First-principles data

PBE0-D3(BJ) on r²SCAN+rVV10 geometries predicts that one Ar atom in amorphous-phase ZrSiO<sub>4</sub> (at one cell's bottleneck, in a ring of 1 Zr, 6 Si and 7 O atoms, centred 1.68 Å from the nearest atom of the undisturbed glass, closest contact Ar to O 2.60 Å) (remark: not checked against measurements; a learned potential made the glass) has an energy barrier for permeation from the gas phase to the highest saddle point on the most favourable path through the glass of 2.31 eV and an E<sub>a</sub> for diffusion (highest transition state on the easiest route through the glass vs. the most stable site) of 2.34 eV.
r²SCAN+rVV10 gives one N2 molecule in amorphous-phase Sc<sub>2</sub>O<sub>3</sub> (at one cell's bottleneck, in a ring of 4 Sc and 4 O atoms, centred 0.56 Å from the nearest atom of the undisturbed glass, closest contact N to Sc 2.19 Å) (remark: not checked against measurements; a learned potential made the glass; bonds of the glass change; for the intact gas, which may also react with the glass; a lower path may be missing) an energy barrier for permeation from the gas phase to the highest saddle point on the most favourable path through the glass of 4.13 eV, an E<sub>a</sub> for diffusion (highest transition state on the easiest route through the glass vs. the most stable site) of 2.28 eV and a ZPE correction to the permeation barrier of 0.07 eV.
r²SCAN on r²SCAN+rVV10 geometries predicts that one Xe atom in non-crystalline SiBCN with 8 atom % H (represented by Si<sub>28</sub>B<sub>24</sub>N<sub>54</sub>C<sub>8</sub>H<sub>10</sub>) (at one cell's bottleneck, in a ring of 5 Si, 2 B, 2 C and 5 N atoms, centred 1.78 Å from the nearest atom of the undisturbed glass, closest contact Xe to B 2.46 Å) (remark: not checked against measurements; the glass is a bond-switching model) has an energy barrier for permeation from the gas phase to the highest saddle point on the most favourable path through the glass of 3.52 eV and an E<sub>a</sub> for diffusion (highest transition state on the easiest route through the glass vs. the most stable site) of 3.70 eV.
r²SCAN+rVV10 predicts that one NH3 molecule in amorphous-phase TiSi<sub>2</sub>O<sub>6</sub> (at one cell's bottleneck, in a ring of 3 Ti, 6 Si and 9 O atoms, centred 2.25 Å from the nearest atom of the undisturbed glass, closest contact H to O 1.79 Å) (remark: not checked against measurements; a learned potential made the glass; bonds of the glass change; counted from a lower form of the glass; a lower path may be missing) has an energy barrier for permeation from the gas phase to the highest saddle point on the most favourable path through the glass of 0.32 eV, an E<sub>a</sub> for diffusion (highest transition state on the easiest route through the glass vs. the most stable site) of 1.70 eV and a ZPE correction to the permeation barrier of 0.12 eV.
r²SCAN+rVV10 predicts that one H2 molecule in amorphous-phase SnO<sub>2</sub> (at one cell's bottleneck, in a ring of 4 Sn and 4 O atoms, centred 1.82 Å from the nearest atom of the undisturbed glass, closest contact H to O 1.87 Å) (remark: not checked against measurements; a learned potential made the glass; bonds of the glass change; for the intact gas, which may also react with the glass) has an energy barrier for permeation from the gas phase to the highest saddle point on the most favourable path through the glass of 1.95 eV, an E<sub>a</sub> for diffusion (highest transition state on the easiest route through the glass vs. the most stable site) of 1.70 eV and a ZPE correction to the permeation barrier of 0.21 eV.
r²SCAN on r²SCAN+rVV10 geometries predicts that one N2 molecule in amorphous-phase CaMgSi<sub>2</sub>O<sub>6</sub> (remark: not checked against measurements; a learned potential made the glass; in some cells a lower path may be missing) has a median permeation activation energy E<sub>P</sub> (5 cells, maximum along the most favorable pathway through the glass, measured from the free gas) of 2.22 eV and an activation energy for diffusion, from the most stable site to the top of the easiest path through the glass (median of 5 cells) of 2.05 eV.
r²SCAN on r²SCAN+rVV10 geometries predicts that one CO2 molecule in amorphous GeSe2 (at one cell's bottleneck, centred 1.75 Å from the nearest atom of the undisturbed glass, closest contact C to Se 2.99 Å) (remark: not checked against measurements; a learned potential made the glass; counted from a lower form of the glass) has an energy barrier for permeation from the gas phase to the highest saddle point on the most favourable path through the glass of 1.18 eV and an E<sub>a</sub> for diffusion (highest transition state on the easiest route through the glass vs. the most stable site) of 1.33 eV.